r²SCAN+rVV10 gives BiSnCuCo in P3m1, no. 156 (remark: doubtful: it includes the strain energy of another functional's geometry) an enthalpy of formation of 0.15 eV atom⁻¹.